formula; space group; case; functional; remark; result
KLi4NbO5; P-1; interstitial O; HSE06; further charges may be stable; "(0/+2) charge transition level above the VBM 0.68 eV; (0/+2) charge transition level below the CBM 4.91 eV; (-2/0) charge transition level above the VBM 3.11 eV; (-2/0) charge transition level below the CBM 2.48 eV"
4H-silicon carbide; -; substitutional calcium impurity at the silicon site (Ca_Si), Wyck. 2a, frac. coords. 0 0 0; HSE06; -; "(0/+1) charge transition level above the VBM 0.60 eV; (0/+1) charge transition level below the CBM 2.54 eV; (-1/0) charge transition level above the VBM 1.02 eV; (-1/0) charge transition level below the CBM 2.12 eV; (-2/-1) charge transition level above the VBM 1.61 eV; (-2/-1) charge transition level below the CBM 1.54 eV"
Ba4Sb6O19; I23, no. 197; substitutional chlorine impurity at the oxygen site (Cl_O), Wyck. 2a, frac. coords. 0 0 0; HSE06; -; "(0/+1) charge transition level above the VBM 2.73 eV; (0/+1) charge transition level below the CBM 0.05 eV"
Ba4SeS3; Cmmm, no. 65; substitutional nitrogen impurity at the selenium site (N_Se); HSE06; -; "(0/+1) charge transition level above the VBM 1.10 eV; (0/+1) charge transition level below the CBM 1.89 eV; (-1/0) charge transition level above the VBM 1.98 eV; (-1/0) charge transition level below the CBM 1.01 eV"
CuPt-ordered In2AsP; -; substitutional oxygen impurity at the phosphorus site (O_P); HSE06; -; "(0/+1) charge transition level above the VBM 0.83 eV; (0/+1) charge transition level below the CBM 0.00 eV"
tetragonal rutile stannic oxide; -; substitutional nitrogen impurity at the oxygen site (N_O); PBE0; "N_O(+4) may not be converged; the host may rearrange around N_O(+4)"; (0/+4) charge transition level above the VBM 1.16 eV
InMg2AgSe4; Cm, no. 8; hydrogen interstitial (H_i); r2SCAN+rVV10 with HSE06 band edges; further charges may be stable; "(-1/+1) charge transition level above the VBM 1.07 eV; (-1/+1) charge transition level below the CBM 0.09 eV"
zircon-type hafnium orthosilicate; -; substitutional aluminum impurity at the silicon site (Al_Si); r2SCAN; -; (-1/0) charge transition level above the VBM 0.15 eV
HgMgS2; P3m1, no. 156; mercury self-interstitial (Hg_i); r2SCAN with HSE06 band edges; further charges may be stable; "(0/+2) charge transition level above the VBM 1.41 eV; (0/+2) charge transition level below the CBM 0.31 eV"
HfO2; Pca21; Sc on Hf's site next to Si on Hf's site; HSE06; the host may rearrange around Sc_Hf–Si_Hf(+1); "(0/+1) charge transition level above the VBM 0.59 eV; (0/+1) charge transition level below the CBM 5.49 eV"
sulvanite Cu3NbS4; P-43m; Tm on Cu's site; r2SCAN with HSE06 band edges; 4f levels left out; "(+1/+2) charge transition level above the VBM 1.15 eV; (+1/+2) charge transition level below the CBM 1.48 eV; (0/+1) charge transition level above the VBM 1.81 eV; (0/+1) charge transition level below the CBM 0.82 eV; (-1/0) charge transition level above the VBM 2.41 eV; (-1/0) charge transition level below the CBM 0.22 eV"
WO3; P-421m; F on O's site, site 4e at 0.24 0.74 0.51; DD-RSH-CAM; "further charges may be stable; The perfect crystal gains by a distortion that a defect or a carrier set off in another calculation, so it is probably unstable at 0 K, and these numbers are for the undistorted form"; "(0/+1) charge transition level above the VBM 3.38 eV; (0/+1) charge transition level below the CBM 0.01 eV"
Bi4Se3S3; Pmc21; N on Se's site, site 2a at 0 0.05 0.71; r2SCAN+rVV10 with HSE06 band edges; further charges may be stable; "(-1/+3) charge transition level above the VBM 0.40 eV; (-1/+3) charge transition level below the CBM 1.29 eV"
scandium oxychloride; Pmmn, no. 59; oxygen vacancy (V_O); HSE06; -; "(+1/+2) charge transition level above the VBM 2.86 eV; (+1/+2) charge transition level below the CBM 3.14 eV; (0/+1) charge transition level above the VBM 3.82 eV; (0/+1) charge transition level below the CBM 2.18 eV; (-1/0) charge transition level above the VBM 5.64 eV; (-1/0) charge transition level below the CBM 0.36 eV"
calcium selenogallate; Fddd, no. 70; substitutional fluorine impurity at the selenium site (F_Se), Wyckoff site 32h, x = 0.0, y = 0.09, z = 0.25; HSE06; -; "(-1/+1) charge transition level above the VBM 1.98 eV; (-1/+1) charge transition level below the CBM 1.05 eV"
Ag2TeS3; Cc, no. 9; substitutional nitrogen impurity at the sulfur site (N_S), Wyck. 4a, frac. coords. 0.23 0.23 0.1; r2SCAN with HSE06 band edges; further charges may be stable; "(+1/+2) charge transition level above the VBM 0.38 eV; (+1/+2) charge transition level below the CBM 1.89 eV; (-1/+1) charge transition level above the VBM 0.56 eV; (-1/+1) charge transition level below the CBM 1.71 eV"